formula	symmetry	functional	result	experiment
LiHg2GaS4	I-4	r2SCAN+rVV10	volumetric mass density 5.64 g/cc; energy relative to the most stable decomposition products 21 meV/atom; cohesive energy per atom 3.00 eV per atom	-
LiAg4F5	I4, No. 79	r2SCAN	volumetric mass density 6.94 g/cc; energy relative to the most stable decomposition products 20 meV/atom; cohesive energy per atom 3.29 eV per atom	-
V2WO6	P4_2/mnm, No. 136	r2SCAN+rVV10	volumetric mass density 6.75 g/cc; energy relative to the most stable decomposition products -24 meV/atom; cohesive energy per atom 6.52 eV per atom	density 6.64 g/cm³ (trirutile, powder, X-ray density)
V6Mo5Rh	Immm, No. 71	r2SCAN	volumetric mass density 8.70 g/cc; energy relative to the most stable decomposition products -4 meV/atom; cohesive energy per atom 5.35 eV per atom; electronic density of states at the Fermi level N(EF) 0.54 per eV per atom	-